DFT results

We ran ωB97X-D3(BJ) on gaseous [(GaBr3)2]⁺ (doublet, cation of: gallium tribromide dimer) and found that its Hirshfeld charge on each Ga atom is 0.37 e, its lowest Br Hirshfeld atomic charge is -0.05 e, its Hirshfeld charge of the most positive bromine atom is 0.11 e, its Hirshfeld N_α − N_β for each Ga atom is 0.01, its lowest integrated spin density on a single Br atom (Hirshfeld partitioning) is 0.00 and its maximum Hirshfeld spin population on a single Br atom is 0.48.